Simulation summary

| compound | symmetry | theory | result | measured |
|---|---|---|---|---|
| Be | P6/mmm | r²SCAN | heat of formation 0.19 eV atom⁻¹ | - |
| tetragonal AuCsI3 perovskite | - | HSE06 | calculated lowest direct bandgap 0.80 eV; calculated electronic band gap Eg with SOC included 0.72 eV | band gap = 1.31 eV (mixed-valence double perovskite, direct), optical gap = 1.31 eV (distorted perovskite, optical reflectivity) |
| LaCN2F | Cmcm | HSE06 | heat of formation -1.77 eV atom⁻¹ | - |
| Mg4SbBr5 | C2/m | r2SCAN+rVV10 | calculated Kane energy at the minimum direct band gap 0.36 eV | - |
| ThB12 | Fm-3m | r²SCAN | V/N 8.4 Å³ per atom | - |
| BiLiCl4 | P2/c | r2SCAN, of the electrons alone, at long wavelengths | birefringence 0.131; refractive index 1.962 | - |
| NbB2 | R-3m | r²SCAN | pressure coefficient dν/dP of the highest optical mode at Γ 4.74 cm⁻¹ per GPa; Grüneisen constant of the highest-wavenumber vibration at the Brillouin zone centre 1.59; pressure slope dν/dP of the highest-wavenumber Raman band 4.74 cm⁻¹ per GPa; smallest zone-centre mode Grüneisen parameter γi (ω > 50 cm⁻¹) 1.15; bulk modulus under hydrostatic pressure 282 GPa; highest Γ-point phonon frequency without LO–TO splitting 838 cm-1 | - |
| MoMgO4 | Cmcm | r2SCAN+rVV10 | magnetic moment per atom 0.00 μB/atom | - |